DFT results

BaBiKO7U in Imma, temperature: 900, bands: hse06, doping: 19 by Boltzmann transport with scattering in proportion to the density of states (r2SCAN's bands fitted to HSE06's, with spin-orbit coupling) => Seebeck coefficient at 900 K and an electron concentration of 10¹⁹ cm⁻³ (scattering rate proportional to the DOS) -650 μV K⁻¹, thermopower at 900 K for 10¹⁹ cm⁻³ hole doping with a scattering rate proportional to the density of states 477 μV K⁻¹
Ag2PdO3 in R32, temperature: 900, bands: hse06, doping: 19 by Boltzmann transport with scattering in proportion to the density of states (r2SCAN's bands fitted to HSE06's, with spin-orbit coupling) => Seebeck coefficient at 900 K and an electron concentration of 10¹⁹ cm⁻³ (scattering rate proportional to the DOS) -544 μV K⁻¹, thermopower at 900 K for 10¹⁹ cm⁻³ hole doping with a scattering rate proportional to the density of states 640 μV K⁻¹
BaKSb in F-43m, temperature: 900, bands: hse06, doping: 19 by Boltzmann transport with scattering in proportion to the density of states (r2SCAN's bands fitted to HSE06's, without spin-orbit coupling) => Seebeck coefficient at 900 K and an electron concentration of 10¹⁹ cm⁻³ (scattering rate proportional to the DOS) -291 μV K⁻¹, thermopower at 900 K for 10¹⁹ cm⁻³ hole doping with a scattering rate proportional to the density of states 646 μV K⁻¹
AgCu3O2 in R-3m, temperature: 900, bands: hse06, doping: 19 by Boltzmann transport with scattering in proportion to the density of states (r2SCAN's bands fitted to HSE06's, with spin-orbit coupling) => Seebeck coefficient at 900 K and an electron concentration of 10¹⁹ cm⁻³ (scattering rate proportional to the DOS) -455 μV K⁻¹, thermopower at 900 K for 10¹⁹ cm⁻³ hole doping with a scattering rate proportional to the density of states 417 μV K⁻¹